MEAM (force field) predicts that Ti3Co2 (space group P4/mmm) has a volume of 13 Å³ per atom.
PET-OMAD-S (machine-learned potential) gives SnHf2 (space group I4/mmm, #139) (remark: without LO-TO splitting) a top optical phonon of 154 cm⁻¹.
HSE06 predicts that KAgCO3 (space group Ibca) has an energy of formation of -1.4 eV per atom.
r2SCAN gives RhSrBaGe (space group R3m, #160) an energy of formation of -0.6 eV per atom.
HSEsol gives NiCoRu2Ge4(010) (space group Cm, #8) (t_film = 3.7 Å) a calculated band gap of 0.0 eV.
MGGAC predicts that Sn substituting for Ni in Ni2GeO4 (space group Fd-3m) (25% Sn) (remark: doubtful: the moment doesn't fit the electron count, so bands are partly filled on this k-mesh) has a net spin moment of the cell of 4.911 μB and a largest spin moment on one atom of 1.567 μB.
HSE06 predicts that the (110) surface of Al2PSb (space group I-42d) (8.2 Å film) has a calculated band gap of 1.6 eV.
r2SCAN predicts that Zn6GeO8 (space group Fm-3m, #225) has an energy of formation of -1.6 eV per atom.
PBEsol gives neutral Te_i in RuSrTeO6 (space group P312, #149) (pure-element reservoirs, 27-atom supercell) (remark: doubtful) a defect formation energy of 3.4 eV.
r2SCAN+rVV10 gives a 2D sheet of Sb2CrS6 (space group C2/m, #12) (1L) a work function of 5.5 eV.
HSE06 predicts that Cu_Zn in ZnBe3Se4 (space group P-43m, #215) (1/8 substitution) (remark: doubtful: the k-mesh, or the interpolation on it, may be too coarse) has a calculated widest gap near the Fermi level of 2.794 eV.
r2SCAN predicts that the (11-20) surface of In3GaPSb3 (space group R3m) (8.8 Å film) has a calculated smallest direct gap of 1.167 eV.